PBEsol on HSE06 geometries gives In on Hf's site next to N on O's site in monoclinic HfO2 in P21/c (charge +3, spin 1/2, on the O site with 3 Hf at a mean 2.08 Å, about C1 symmetry, nucleus: N with 2 O at 1.34 to 1.37 Å and 2 Hf at 2.43 to 2.58 Å, part of the defect and with the most spin) a ¹⁴N Fermi contact hyperfine constant of 23.9 MHz, a nitrogen-14 anisotropic hyperfine parameter (A∥ − a)/2 of 35.8 MHz, a ¹⁴N NQCC of 4.86 MHz and a Voronoi spin population of the atom of 0.588 electrons.
HSE predicts that an Ir-for-Al substitution in YAG (Y3Al5O12) (at the 16a Wyckoff position with 6 O nearest neighbours, average distance 1.92 Å) has a closest iridium–oxygen distance, charge state -4 of 2.01 Å and a magnitude of the Ir displacement from its lattice site for defect charge -4 of 1.20 Å.
r²SCAN+rVV10 gives the reaction AlMe3 → AlMe2* + Me* (dissociative adsorption) on unpassivated Ni(111) surface (periodic surface cell, 0.83 nm²) a Bader net atomic charge on the reacting Ni atom, transition state of -0.12 e, a Bader net atomic charge on the reacting Al atom, transition state of 2.28 e and a Bader net atomic charge on the reacting C atom, transition state of -0.49 e.
r²SCAN ΔSCF on r²SCAN+rVV10 geometries gives a Zn atom (in C2H5Zn; bonded to C, and to As of the surface) of the adsorbed product of the step ZnEt2 → ZnEt* + Et* on bare InAs(110) surface (surface coverage 0.64 nm⁻²) (remark: not checked against measurements; the product may have lower forms) a Zn 2p3/2 binding energy shift with respect to the Zn atom bonded to 2 C in ZnEt2 vapour of -1.14 eV, an initial-state part of the Zn 2p3/2 shift (relative to Zn bonded to 2 C in gaseous ZnEt2) of 1.01 eV and a final-state (screening) part of the Zn 2p3/2 shift (relative to Zn bonded to 2 C in gaseous ZnEt2) of -2.15 eV.
r²SCAN on HSE06 geometries predicts that a Si–B defect pair (Si_Al–B_Al) in 2H-AlN (charge 0, spin 1/2, about C1 symmetry, nucleus: Si with 4 N at 1.69 to 1.80 Å, part of the defect, 3.78 Å from the atom with the most spin) (remark: the isotropic part lacks core polarization) has an A_iso(²⁹Si) of 0.27 MHz and an A_dip(²⁹Si) (A∥ = A_iso + 2A_dip) of -0.15 MHz.
DD-PBE0 + transition-state theory with r²SCAN prefactors gives oxygen interstitial defect in amorphous In-Ga-Zn oxide of metal composition In:Ga:Zn = 3:1:1 (site average) (remark: a learned potential made the glass; not checked against measurements; it may sooner change its charge at most sites; a lower hop is often missed) a log10 of the O-O bond-switching rate per second to another O pair over the lowest barrier, charge 0, T = 100 °C of -5.8, a log10 of the O-O bond-switching rate per second to another O pair over the lowest barrier, charge 0, T = 250 °C of -0.3 and a log10 of the O-O bond-switching rate per second to another O pair over the lowest barrier, charge 0, T = 400 °C of 2.8.
HSE06 at r²SCAN's lattice predicts that a vacancy–N defect pair (V_C–N_C) in cubic C in Fd-3m (charge -1, C3v symmetry, atom: the defect's N, with 3 C as neighbours) has an Einstein frequency along the stiffest axis (all other atoms fixed) of 962 cm-1.
HSE gives Mn on In's site in bixbyite In2O3 in Ia-3 (on the In site with 6 O neighbours at a mean 2.19 Å, net spin 3 μB at charge +1 and 4 μB at charge 0, in a metastable form at charge +1) (remark: such values missed their lab check) a Franck–Condon relaxation energy in charge state +1 after a vertical transition from charge state 0 of 1.16 eV, an electron–phonon coupling strength (Huang–Rhys factor) in charge state +1, from the geometry of charge state 0 of 26, an effective phonon frequency ħΩ for charge state +1 in the +1/0 configuration coordinate diagram of 42 meV, a Franck–Condon relaxation energy in charge state 0 after a vertical transition from charge state +1 of 1.42 eV, an electron–phonon coupling strength (Huang–Rhys factor) in charge state 0, from the geometry of charge state +1 of 36 and an effective phonon frequency ħΩ for charge state 0 in the +1/0 configuration coordinate diagram of 37 meV.
LAK on r²SCAN geometries predicts that an O atom (bonded to 3 In and 1 Ga; to 2 In and 1 Ga without the defect; 3.44 Å from the defect) at interstitial H (charge +1; as a hydroxyl; nearest metals Ga at 2.7 Å, In at 2.7 Å, In at 2.8 Å, In at 2.9 Å and In at 3.0 Å) in amorphous In-Ga-Zn-O (In:Ga:Zn = 4:1:1) (remark: such values missed their lab check; a learned potential made the glass; includes a lasting rearrangement of the glass) has a NQCC C_Q for ¹⁷O of -2.13 MHz.
HISS predicts that a Ru-for-In substitution in cubic InP in F-43m (μ_tot(q = 0) = 1 μB, μ_tot(q = -1) = 2 μB) (remark: such values missed their lab check) has a FWHM at 0 K of the luminescence from hole capture by a centre of charge -1 of 0.16 eV.
r²SCAN on r²SCAN+rVV10 geometries predicts that 2H-MoSe2 (P63/mmc) with F on 1% of the Se sites (3.2×10²⁰ cm⁻³) (bulk layered crystal, periodic array of neutral dopants, at the undoped r2SCAN+rVV10 lattice, site symmetry m, no spin-orbit coupling) (remark: not checked against measurements; another form is close in energy, and other methods may prefer it) has a net magnetic moment per dopant of 1 Bohr magnetons, a local magnetization on F of 0.04 Bohr magnetons and a magnetic moment on the atoms neighboring F of 0.91 Bohr magnetons.
r²SCAN predicts that Ga at the [-111] Σ13 (431) symmetric tilt grain boundary in bcc Mo (Mo-site substitution at the site of greatest compression, GB area per solute 1.01 nm²) (remark: this method missed its lab check) has an E_seg relative to a substitutional site in bulk Mo (negative if bound) of -0.45 eV.
r²SCAN+rVV10 predicts that the reaction O-H* + LaCp3 → O-La(C5H5)2* + CpH (first ligand exchange) on hydroxylated (0001) slab of hexagonal La2O3 bearing 10.0 OH per square nanometer of surface (periodic surface cell, 1.20 nm²) (remark: this method missed its lab check on barriers; a barrierless path may exist; a higher saddle may lie on the way) has an activation energy from the adsorbed state of 0.69 eV, an apparent barrier referenced to separated reactants of -1.39 eV, a backward barrier from the adsorbed products of 0.17 eV and an overall energy barrier including desorption (largest rise from any state to a later one) of 1.19 eV.
BEEF-vdW on rev-vdW-DF2 geometries predicts that an ordered monolayer of the phosphonic acid C10H6F17O3P (R-PO(OH)2 → RPO3H* + ½ H2, R = 1H,1H,2H,2H-perfluorodecyl) on clean Ir(111) single-crystal surface (coverage 2.24 molecules nm⁻², 1 per surface cell) (remark: not checked against measurements) has a bare-substrate work function of 5.72 eV.
DD-r²SCAN predicts that Tc on Ti's site in tetragonal SrTiO3 in I4/mcm (net spin 2 μB at charge +1 and 3 μB at charge 0) (remark: depends on the cell's size; may include a distortion of the host itself; such values missed their lab check) has a Franck–Condon relaxation energy in charge state +1 after a vertical transition from charge state 0 of 0.94 eV, an electron–phonon coupling strength (Huang–Rhys factor) in charge state +1, from the geometry of charge state 0 of 18, an effective phonon frequency ħΩ for charge state +1 in the +1/0 configuration coordinate diagram of 44 meV, a Franck–Condon relaxation energy in charge state 0 after a vertical transition from charge state +1 of 0.97 eV, an electron–phonon coupling strength (Huang–Rhys factor) in charge state 0, from the geometry of charge state +1 of 18 and an effective phonon frequency ħΩ for charge state 0 in the +1/0 configuration coordinate diagram of 45 meV.
DD-PBE0 gives substitutional F at the O site in a-InGaZnO with In:Ga:Zn = 1:1:2 (on a host O site, original nearest neighbours Ga (1.79 Å), Ga (1.85 Å) and Zn (1.94 Å)) (remark: a learned potential made the glass; not checked against measurements; one site in one model; it settled at another place or with other bonds) a Fermi level, counted upwards from the conduction band minimum, at which the ion takes two electrons and parts into a neutral O vacancy and a distant ion (charge +1) of -0.21 eV.
optB88-vdW//rev-vdW-DF2 gives the reaction chd* → cyclo[CH2CHCHCHCHCH]* + H* on Ru(0001) precovered with 0.6 cymene per nm² (1.59 nm² cell, chd: 1,3-cyclohexadiene, cymene: p-cymene) (remark: the same calculation in rev-vdW-DF2 missed its lab check on clean surfaces' barriers; any barrier to entering the layer is left out) an apparent activation energy relative to the gas-phase reactant of -1.99 eV.
HSEsol gives a H–vacancy defect pair (H_i–V_Si) in α-quartz SiO2 in P3_221 (most favourable atomic arrangement for each defect charge) (remark: depends on the cell's size; not checked against measurements) a V_rel (q = +1, EF = VBM) of -13.1 Å^3 and a relaxation volume in charge state +1 with the Fermi level at the conduction band minimum of 3.5 Å^3.
GGA-PBEsol predicts that polar orthorhombic (Pca21) ZrO2 with Lu on 6.25% of the cation sites and compensating vacancies on 1.56% of the O sites ((111) film at 0% biaxial strain, one quasi-random Zr30Lu2O63 cell, uniform polarization reversal with the polar and spacer layers swapping roles) (remark: not checked against measurements) has a polarization switching barrier of 34.1 meV per formula unit, an energy difference between the reversed and initial states at fixed dopant positions of 14.1 meV per formula unit and a spontaneous polarization Ps (half the switched charge along c) of 49.2 μC/cm2.
HISS gives Al_Hf near the a-HfO2/a-Al2O3 interface (1.1 Å from interface 2 in a-HfO2, coordinated by 6 O) (remark: one site in one model; shallow levels aren't counted; includes a wider rearrangement of the stack) a stable charge state at the VBM of amorphous HfO2 of 1 e and an equilibrium charge state at EF = EC in a-HfO2 of -1 e.
optB88-vdW//rev-vdW-DF2 predicts that the conversion of surface-bound NH3 to surface-bound NH2 and one H adatom on Rh(211) with acac preadsorbed at an areal density of 1.7 nm⁻² (1.78 nm² cell, acac: acetylacetonate) (remark: not checked against measurements) has an energy change of the surface reaction, each species adsorbed on its own of -0.10 eV.
r²SCAN predicts that bulk InSb (F-43m) in which 3.12% of the antimony sites are occupied by phosphorus (impurity density 4.5×10²⁰ cm⁻³) (non-SOC calculation, ordered array of charge-neutral dopants, undoped r2SCAN+rVV10 cell parameters) (remark: not checked against measurements) has a relative conduction band velocity at EF assuming one electron per dopant (doped over undoped, with the dopant-array band-folding correction) of 0.98, a Bloch character of the unfolded conduction band at the filling level for one electron per dopant atom of 98 %, a P character of the CB (at EF for 1 e⁻ per dopant) of 2.5 % and a projection of the pristine host conduction band onto the atom the dopant replaces, at the Fermi energy assuming one electron per dopant of 1.4 %.
r²SCAN+rVV10 gives S on O's site near the interface of amorphous HfO2 on monolayer MoS2 (1.4 Å into the amorphous HfO2 from interface 2, at a site bonded to 3 Hf, Fermi level at the VBM of monolayer MoS2, against orthorhombic S8 and O2 molecules) (remark: one site in one model; includes a wider rearrangement of the stack; not checked against measurements) a ΔEf, charge state +2 of -0.09 eV, a ΔEf, charge state +1 of 1.92 eV and a ΔEf, charge state 0 of 2.40 eV.
optB86b-vdW on r²SCAN geometries predicts that vacancy-mediated migration of In in cubic CoSi2 in Fm-3m (substitutional on the Si site, paired with V_Si) (remark: the same calculation in r2SCAN missed its lab check; may not be converged with the cell's size) has an activation energy of diffusion at a fixed vacancy concentration of 0.99 eV.
HSE06 on r²SCAN geometries predicts that an O atom (bonded to 2 In and 2 Zn at 1.98 to 2.12 Å) in amorphous In-Zn oxide (In:Zn = 1:1) (defect-free, quenched sample 5) (remark: such values missed their lab check; a learned potential made the glass) has a NQCC C_Q for ¹⁷O of 3.52 MHz.
HSE06 on r²SCAN geometries gives an O atom (neighbours Zn at 1.88 Å (which has 4 O), Zn at 2.02 Å (4 O), Zn at 2.03 Å (4 O), In at 2.31 Å (4 O); 2.54 Å from the defect) at an O vacancy holding one H (charge -1; as H on metal; the missing O was bonded to 2 In, 1 Ga and 1 Zn; nearest metals In at 1.8 Å, Zn at 1.9 Å, Ga at 2.3 Å, In at 2.6 Å and Zn at 3.0 Å) in amorphous InGaZnO4 (remark: such values missed their lab check; a learned potential made the glass; it may ionize in a larger cell; metals trap two of the electrons, and in HSE06 such forms are almost never as stable as charge +1) a NQCC C_Q for ¹⁷O of 3.15 MHz and an EFG asymmetry parameter η of 0.84.
r²SCAN+rVV10//rev-vdW-DF2 gives the reaction SiHCl3* → SiHCl2* + Cl* on Co/Si-terminated CoSi(100) precovered with 1.9 (EtCp) per nm² (1.56 nm² cell) (remark: the same calculation in rev-vdW-DF2 missed its lab check on clean surfaces' barriers; DFT didn't follow the whole path; the slab's lower magnetic state isn't used; it binds differently on the clean surface; the clean surface's cell may differ in width) a ΔΔE_TS (covered − clean, each vs. gas phase) of 0.87 eV.
LAK on r²SCAN geometries predicts that an O atom (bonded to 2 In and 2 Zn; 3.35 Å from the defect) at an O vacancy (charge +2; the missing O was bonded to 2 In and 2 Zn; nearest metals Zn at 1.9 Å, In at 1.9 Å, Zn at 2.0 Å, In at 2.5 Å and Zn at 3.0 Å) in amorphous oxide of In and Zn in the atomic ratio 1:2 (remark: such values missed their lab check; a learned potential made the glass) has a NQCC C_Q for ¹⁷O of 3.09 MHz.
r²SCAN+rVV10 gives the reaction Ca* + HfCl4(g) → [1 Hf in Ca's place, with 2 Cl adsorbed]* + CaCl2(g) at a top Ca atom (originally bonded to 5 O) on bare CaO(100) (1.37 nm² cell) (remark: not checked against measurements) a conversion energy ΔE_conv of -2.37 eV.
PBEsol on r²SCAN geometries predicts that vacancy-mediated migration of Cd in trigonal Ni2Al3 in P-3m1 (substitutional on the Al site, paired with V_Al) (remark: not checked against measurements; the host rearranges differently round the pair and the lone vacancy; in the lowest pair an atom of Ni has filled the Al vacancy and left its own site empty) has a vacancy–solute binding energy, positive for attraction of 0.46 eV.
optB88-vdW//rev-vdW-DF2 predicts that the reaction CH3C(CH)(CH2)NH2* → CH3C(C)(CH2)NH2* + H* on Pt(111) (remark: not checked against measurements) has an energy change of the surface reaction, each species adsorbed on its own of 0.15 eV.
HSE gives a H–C defect pair (H_i–C_Ge) in diamond-cubic Ge (at the measured lattice, charge 0, C3v symmetry, local vibrational mode: the highest of 4, mainly a stretch of C-H) a harmonic wavenumber for a supercell of 64 lattice sites with single-k-point sampling of 2790 cm-1.